DFT results

Cr3Te2Se2 [C2/m, #12] (no spin) was studied in r²SCAN, where its density of states N(E) averaged over approximately EF ± 0.4 eV equals 1.035 states/eV per atom and its total energy with respect to the ferromagnetically initialized calculation equals 1401 meV per Cr atom.

Pt5Co3 [Pmm2, #25] was studied in SevenNet-0 (machine-learned potential), where its G_Hill equals 46.62 GPa, its Young's modulus (Voigt–Reuss–Hill average) equals 130.0 GPa, its polycrystalline Poisson's ratio ν (Hill average) equals 0.394, its longitudinal sound speed in the polycrystalline material equals 3.997 km s⁻¹, its isotropic aggregate VS equals 1.671 km s⁻¹ and its Debye temperature from elastic constants equals 231.7 K.